Within RPBE on r²SCAN geometries, one impact of a neutral 15 eV Ar atom on F/Si(100)-(2×1) (two F per dimer, one on each atom) (incident along the normal, aimed at a point 0.1 Å from the highest Si atom, on a line that passes 0.59 Å from F 1.5 Å above the top and 0.10 Å from Si at the top, slab at 0 K, at the moment of the greatest force on the projectile) (remark: not checked against measurements; one trajectory, not a mean) is found to have a potential energy (relative to the slab at rest and the projectile far away) of 5.51 eV. One impact of a neutral 6.8 eV Xe atom on Pt(111) without adsorbates (projectile launched 45° from the normal, aimed to miss one top-layer platinum atom by 0.44 Å and another by 1.89 Å, 0 K substrate, taken when the projectile feels the strongest force) was studied in r²SCAN+rVV10 on r²SCAN geometries (remark: not checked against measurements; one trajectory, not a mean), where its potential energy (relative to the slab at rest and the projectile far away) equals 2.48 eV. One impact of a neutral 15 eV Ar atom on rearranged form of amorphous SiO2 with F (incident along the normal, aimed at a point 0.1 Å from the middle of the widest gap between the top atoms, on a line that passes 1.84 Å from F 0.5 Å below the top and 1.56 Å from O 1.2 Å below the top, slab at 0 K, at the moment of the greatest force on the projectile) was studied in PBEsol on r²SCAN geometries (remark: not checked against measurements; one trajectory, not a mean; a learned potential made the glass), where its potential energy (relative to the slab at rest and the projectile far away) equals 7.24 eV. Within RPBE on r²SCAN geometries, one impact of a neutral 15 eV Ar atom on bare W(110) (incident along the normal, aimed at a point 0.1 Å from the middle of the widest gap between the top atoms, on a line that passes 1.57 Å from W at the top and 1.73 Å from W at the top, slab at 0 K, at the moment of the greatest force on the projectile) (remark: not checked against measurements; one trajectory, not a mean) is found to have a potential energy (relative to the slab at rest and the projectile far away) of 13.13 eV.